KNaTlF5 in C2/c
functional: r²SCAN
E_form: -2.5 eV atom⁻¹

NaTlUCl6 in P-31c, no. 163
functional: HSE
theoretical band gap: 3.2 eV

UHIBr in R3m
functional: r²SCAN+rVV10 shifted to the HSE06 gap
n(0): 2.26
electronic dielectric constant: 5.11
n(589 nm): 2.49
long-wavelength birefringence: 0.158
optical anisotropy Δn (589 nm): 0.418
photon energy hν at the 1 per micron onset of direct absorption: 2.20 eV

C7H7BF3KO in Pca21
functional: r²SCAN+rVV10
electron effective mass along a: 2.6 m_e
conduction-band effective mass along c: 3.3 m_e